First-principles data

We ran DFT (PBEsol) on a Zn substitutional on Fe (site 6 of 7) in Ni₃Pt₃Fe₇Mn (#99) (x_Zn = 14.3%) and found that its unit-cell parameter a is 2.652 Å, its c-axis lattice parameter is 24.45 Å, its average bond length at the dopant site (12 nearest neighbors) is 2.673 Å and its atomic volume change ΔΩ/Ω_0 is 0.942 %.